Simulation summary

DFT-r2SCAN predicts that Mn₃Cu₃Ga₂ (R3m) has a density of 7.76 g/cm³, an energy above competing phases of 59 meV/atom, a cohesive energy of 3.51 eV/atom and a states at Fermi level of 0.40 per eV per atom.

r²SCANh predicts that Sr₁₅PbGe₁₆O₄₈ (Fm3̄m) has a calculated band gap of 1.96 eV.

DFT-r2SCAN predicts that CaHfPt (P4/nmm) has a bulk modulus of 74 GPa.

DFT-r2SCAN gives the Hf₃HgN (130) surface (Cmcm) a surface energy of 1.81 J/m2.

DFT-PBEsol gives the (11-20) surface of La5CuBi3 (P63/mcm) a work function of 3.43 eV.

DFT-r2SCAN predicts that HfZrAu₂Ga₂ (P6̄m2) has a formation energy of -0.64 eV/atom.

DFT-r2SCAN predicts that CuMn₂F₉ (P3̄m1) has a shear modulus of 43 GPa and a Young's modulus of 114 GPa.

DFT-r2SCAN gives the (10-14) surface of MnAl5 (R-3c) a work function of 4.19 eV.

the study of a defect (r²SCAN, along one configuration coordinate) predicts that a substitutional vanadium impurity at the P site in Zn₂GaPN₄ (I4̄) has a width of the defect's emission band at half its height, at 300 K of 0.56 eV and a defect's Huang-Rhys factor of 6.4.

DFT-HSE06 gives Zn₂ScSbO₆ (R3) a calculated least direct gap of 4.59 eV.

r²SCAN+rVV10 gives Cu₂GeSe₂S (Cc) a calculated band gap of 0.10 eV.

DFT-HSE06 gives GaNbV2O8 (Cm) a volume of 12.0 Å³/atom.

HSE06+D3 predicts that Hg2CdZnS4 (I-42m) has a formation energy of -0.54 eV/atom.

DFT-r2SCAN predicts that CuIn₂PSe₂ (I4̄m2) has a volume of 25.0 Å³/atom.

the study of a magnetic slab (r²SCAN) predicts that MnCoP (Pnma) has a rise of the most magnetic element's moment at the face of 0.35 μB.

r²SCAN+U gives Co3Cr4(PO4)6 (P-1) a net magnetic moment of 0.00 μB/atom.